DFT results

Al3PAs2 in P3m1; r²SCAN; polycrystalline shear wave velocity: 3.789 km s⁻¹; elastic-constant Debye temperature T_D: 446.7 K
Zr4O4TeS3 in R3; MACE-MPA-0 (machine-learned potential); polycrystalline shear wave velocity: 2.696 km s⁻¹; elastic-constant Debye temperature T_D: 356.0 K
GeSn3Si2N8 in Pm; PET-OMAD-S (machine-learned potential); polycrystalline shear wave velocity: 3.057 km s⁻¹; elastic-constant Debye temperature T_D: 427.8 K
CdMgO6Sn2 in R3, No. 146; MACE-MPA-0 (machine-learned potential); polycrystalline shear wave velocity: 3.009 km s⁻¹; elastic-constant Debye temperature T_D: 431.8 K
Ga3Al2AsSb4 in Imm2; GGA-PBEsol; polycrystalline shear wave velocity: 2.527 km s⁻¹; elastic-constant Debye temperature T_D: 276.9 K
CdSSe2Zn2 in Cm, No. 8; LDA; polycrystalline shear wave velocity: 2.235 km s⁻¹; elastic-constant Debye temperature T_D: 264.5 K
Ag7Au2In2Sn in Amm2, No. 38; PET-MAD-S 1.6 (machine-learned potential); polycrystalline shear wave velocity: 1.247 km s⁻¹; elastic-constant Debye temperature T_D: 157.2 K
CdCu2Mg2O6Zn in Cm, No. 8; MACE-MPA-0 (machine-learned potential); polycrystalline shear wave velocity: 2.323 km s⁻¹; elastic-constant Debye temperature T_D: 333.9 K
Cs5KSe4Zn in Cc, No. 9; PET-OMat-S (machine-learned potential); polycrystalline shear wave velocity: 1.353 km s⁻¹; elastic-constant Debye temperature T_D: 130.3 K
GeMg2O6Si in Cm, No. 8; rigid-ion Morse (force field); polycrystalline shear wave velocity: 4.316 km s⁻¹; elastic-constant Debye temperature T_D: 649.9 K
Be2GaTi3 in P-3m1, No. 164; MACE-MPA-0 (machine-learned potential); polycrystalline shear wave velocity: 3.083 km s⁻¹; elastic-constant Debye temperature T_D: 432.1 K
Cd3Hg3SeS2Te3 in Cm; Stillinger-Weber (force field); polycrystalline shear wave velocity: 1.730 km s⁻¹; elastic-constant Debye temperature T_D: 186.3 K
CaNa4O24SrV8 in P422, No. 89; PET-OMAD-S+D3(BJ) (machine-learned potential); polycrystalline shear wave velocity: 2.912 km s⁻¹; elastic-constant Debye temperature T_D: 402.4 K
Cl12Cs3Pt2Rb in P-4m2, No. 115; GGA-PBE; polycrystalline shear wave velocity: 1.153 km s⁻¹; elastic-constant Debye temperature T_D: 120.1 K
BaEu3O4 in Pm-3m; MACE-MPA-0 (machine-learned potential); polycrystalline shear wave velocity: 2.615 km s⁻¹; elastic-constant Debye temperature T_D: 328.4 K
AuNb6Pt in Pm-3, No. 200; r2SCAN+rVV10; polycrystalline shear wave velocity: 2.759 km s⁻¹; elastic-constant Debye temperature T_D: 353.5 K
MgZnAl4O8 in F-43m; r2SCAN+D3(BJ)-ATM; polycrystalline shear wave velocity: 5.144 km s⁻¹; elastic-constant Debye temperature T_D: 809.2 K
Cd2Al4Se3S5 in Cm; PET-MAD-S 1.6 (machine-learned potential); polycrystalline shear wave velocity: 2.790 km s⁻¹; elastic-constant Debye temperature T_D: 338.9 K
Zr4TaNbW2C8 in P-1; SevenNet-l3i5 (machine-learned potential); polycrystalline shear wave velocity: 3.924 km s⁻¹; elastic-constant Debye temperature T_D: 569.2 K
Al2InO6Sc in R3, No. 146; SevenNet-0+D3(BJ) (machine-learned potential); polycrystalline shear wave velocity: 4.224 km s⁻¹; elastic-constant Debye temperature T_D: 648.7 K
Ga7AsP3Sb3 in R3; PET-OMAD-S (machine-learned potential); polycrystalline shear wave velocity: 2.656 km s⁻¹; elastic-constant Debye temperature T_D: 306.0 K
Hg3ZnSe2TeS in Pm; Stillinger-Weber (force field); polycrystalline shear wave velocity: 1.637 km s⁻¹; elastic-constant Debye temperature T_D: 182.2 K
Mg5ZnGaAl3O12 in Cm; MACE-MPA-0 (machine-learned potential); polycrystalline shear wave velocity: 3.610 km s⁻¹; elastic-constant Debye temperature T_D: 543.4 K
Cd3PbS2Se2 in I4/mmm; GGA-PBEsol; polycrystalline shear wave velocity: 2.122 km s⁻¹; elastic-constant Debye temperature T_D: 249.9 K